When ion-pair production in the gas phase (e + SnCl2(C2H4) → C2H4⁺ + SnCl2⁻ + e) is calculated with B2GP-PLYP-D3(BJ)//ωB97X-D3(BJ) (remark: not checked against measurements), the 0 K thermochemical limit for the reaction is 9.09 eV. When the gas-phase ion-pair formation e⁻ + In(OMe)3 → In(OMe)2⁻ + OCH3⁺ (rearranged) + e⁻ is calculated with ωB97M-V//ωB97X-D3(BJ) (remark: not checked against measurements), the 0 K thermochemical limit for the reaction is 7.38 eV. We ran B2GP-PLYP-D3(BJ)//ωB97X-D3(BJ) on dissociative electron ionisation of an isolated GeH2(GeH3) molecule giving neutral GeH(GeH3), H⁺ and 2 outgoing electrons (remark: not checked against measurements) and found that its 0 K thermochemical limit for the reaction is 16.04 eV. When the reaction CH2FCHF(g) + e⁻ → CH2FCH⁻(g, weakly bound fragment complex) + F(g) (parent molecule: 1,2-difluoroethyl radical) is calculated with CCSD(T)//ωB97X-D3(BJ) (remark: not checked against measurements), the 0 K thermochemical limit for the reaction is 3.07 eV. When the gas-phase dissociative electron attachment e⁻ + Ta(CH2Ph)Cl4 → TaCl4 + CH2Ph⁻ is calculated with PBE0-D3(BJ)//ωB97X-D3(BJ) (remark: not checked against measurements), the 0 K thermochemical limit for the reaction is 1.17 eV. When the gas-phase dissociative electron attachment e⁻ + SiF3(SMe) → SiF3⁻ + SMe is calculated with CCSD(T)//ωB97X-D3(BJ) (remark: not checked against measurements), the 0 K thermochemical limit for the reaction is 1.64 eV. When the gas-phase ion-pair formation e⁻ + Ti(tBu)Cl3 → TiCl3⁻ + tBu⁺ + e⁻ is calculated with ωB97M-V//ωB97X-D3(BJ) (remark: not checked against measurements), the 0 K thermochemical limit for the reaction is 6.28 eV. We ran ωB97M-V//ωB97X-D3(BJ) on the gas-phase dissociative electron attachment e⁻ + MoCl3(NEtMe) → MoCl2(NEtMe)⁻ + Cl (remark: not checked against measurements) and found that its 0 K thermochemical limit for the reaction is 2.04 eV. When the gas-phase dissociative electron attachment e⁻ + YHEt2 → YHEt⁻ + C2H5 is calculated with CCSD(T)//ωB97X-D3(BJ) (remark: not checked against measurements), the 0 K thermochemical limit for the reaction is 1.77 eV. We ran r2SCAN-D4//ωB97X-D3(BJ) on the Br⁻ + AsH2⁺ ion-pair channel of gas-phase AsH2Br under electron impact (remark: not checked against measurements) and found that its 0 K thermochemical limit for the reaction is 8.96 eV. When the gas-phase dissociative ionization e⁻ + GaMeEt → GaMe + C2H5⁺ + 2 e⁻ is calculated with r2SCAN-D4//ωB97X-D3(BJ) (remark: not checked against measurements), the 0 K thermochemical limit for the reaction is 9.49 eV. When the Cl⁻ + IrH2⁺ ion-pair channel of gas-phase IrH2Cl under electron impact is calculated with ωB97M-V//ωB97X-D3(BJ) (remark: not checked against measurements), the 0 K thermochemical limit for the reaction is 8.57 eV.